Calculated properties

| Compound | Symmetry | System | Method | Remark | Result | measured |
|---|---|---|---|---|---|---|
| Sn3Si5 | Cm | - | r2SCAN | - | atomic volume 25.2 Å³ per atom | - |
| Zn6Te5S | Cm | +2% biaxial strain in the (001) plane, other dimensions held | PET-MAD-S 1.6+D3(BJ) (machine-learned potential) | - | lowest Γ-point phonon frequency excluding acoustic modes (imaginary reported as negative) 40.51 cm⁻¹ | - |
| Ga2CO | R-3m | - | r2SCAN50 | - | computed lowest direct bandgap 2.945 eV | - |
| LuCuO2 | P63/mmc | -1.5% biaxial strain in the (10-10) plane | r2SCAN+D3(BJ)-ATM | - | total energy per atom referenced to zero strain 6.162 meV atom⁻¹; mean in-plane normal stress in the tension-positive convention -4.651 GPa | - |
| BaSrTe2 | R3m | - | PBEsol | - | polycrystalline longitudinal elastic wave velocity vl 3.322 km s⁻¹; speed of sound (shear waves, polycrystal) 1.854 km s⁻¹; elastic Debye temperature θD 181.2 K | - |
| ilmenite-type ZnTiO3 | R-3 | -1.2% biaxial strain in the (0001) plane | r2SCAN+D3(BJ)-ATM | - | computed lowest direct bandgap 3.496 eV | unstrained ZnTiO3 (R-3): band gap 3.06 eV |
| PtZnSi4N4 | P42/mcm | - | HSE06 | - | computed VBM–CBM gap 2.38 eV | - |
| Mg2CdSc6In3 | C2/m | +2.4% biaxial strain in the (100) plane, other dimensions held | PBEsol | without LO-TO splitting | highest Γ-point phonon frequency 274 cm⁻¹ | - |
| IrCu3 | Pmmm | - | PET-OMAD-S (machine-learned potential) | - | bulk modulus K 192 GPa | - |
| Sn2Ge2SSe3 | Pm | +3% biaxial strain in the (001) plane, other dimensions held | r2SCAN+rVV10 | - | mean nearest-neighbour (NN) spacing 2.608 Å; shortest bond length from Sn to its first coordination sphere 2.619 Å; distance from Sn to its farthest first-shell neighbor 2.760 Å | - |
| MgZr4Ag | P4/mmm | - | r2SCAN | - | E_f -0.05 eV atom⁻¹ | - |
| Sn3AsO4F3 | R3 | - | LDA | - | computed VBM–CBM gap 3.52 eV | - |
| K2Lu4TaNbO12 | Cm | - | r2SCAN | - | Nb–neighbour distance averaged over the 5 closest atoms 1.934 Å; Ta–neighbour distance averaged over the 5 closest atoms 1.932 Å | - |
| In3BP3Sb | P3m1 | - | LDA | - | electronic density of states near the Fermi level (within about 0.2 eV) 0.193 states/eV per atom | - |
| Nb2Te | P4/nmm | - | r2SCAN+D3(BJ) | - | unit-cell parameter a 3.472 Å; cell parameter along the c axis 10.63 Å; density ρ 8.126 g/cm³; mean nearest-neighbour (NN) spacing 2.857 Å; Te–neighbour distance averaged over the 5 closest atoms 2.880 Å | - |
| carbon | Fd-3m | +2.4% uniaxial strain along [111] | LDA | - | total energy per atom referenced to zero strain 11.54 meV atom⁻¹; axial stress under uniaxial loading (tensile positive) 27.74 GPa | - |
| NiAgCu2 | P4mm | - | PBEsol | - | E_f 0.11 eV atom⁻¹ | - |
| SrMgPdGe2 | I-4m2 | - | PBEsol | - | atomic volume 20.3 Å³ per atom | - |
| antifluorite Mg2Ge | Fm-3m | - | r2SCAN | - | E_f -0.35 eV atom⁻¹ | formation enthalpy -115 kJ/mol |
| BaHfP2O8 | P-3m1 | -1.5% biaxial strain in the (0001) plane | MACE-MPA-0 (machine-learned potential) | - | atomic volume 15.4 Å³ per atom | - |
| MgCdS2 | R3m | - | HSE06+BSE | - | refractive index at 589 nm including excitonic effects 2.478 | - |
| TlGa4AlP6 | P3m1 | - | HSE06 | - | C13 40.03 GPa; C33 171.7 GPa; C44 43.88 GPa; Poisson's ratio (Hill) 0.247; polycrystalline longitudinal elastic wave velocity vl 5.750 km s⁻¹; speed of sound (shear waves, polycrystal) 3.331 km s⁻¹ | - |
| MnInNO | Pmc21 | - | MACE-MPA-0 (machine-learned potential) | not the ground state; without LO-TO splitting | highest Γ-point phonon frequency 495 cm⁻¹ | - |
| AlB2P3 | P3m1 | +0.75% uniaxial strain along [0001] | r2SCAN | without LO-TO splitting | highest Γ-point phonon frequency 752 cm⁻¹ | - |